formula & space group & system & functional & remark & effective mass of electrons [mₑ] \\
\hline
ordered Mg₀.₂₅Zn₀.₇₅O & Amm2 & - & LDA & - & 0.22 \\
GeSi5N8 & Pm & -1.5% biaxial strain in the (001) plane & GFN1-xTB (tight binding) & - & 0.83 \\
BiIn₃O₆ & R3 & +2% (0001) biaxial strain, out-of-plane dimension fixed & PBEsol & - & 0.86 \\
Hf₂O₈TiZr & I4̄2m & uniaxial [110] strain of -2% & r²SCAN & doubtful & 2.47 \\
Al₃Cd₃InO₁₂Sc₂ & Cm & constrained to the Sc₂InAl₃Mg₃O₁₂ lattice & LDA & - & 0.44 \\
AsB₃Ga₃N₅ & Cm & - & PBEsol & - & 0.40 \\
Hf3ZrS8 & P2/m & - & PBE+D3(BJ) & doubtful & 0.55 \\
Al₂GaInO₆ & R3 & -3.6% (0001) biaxial strain & PBE & - & 0.34 \\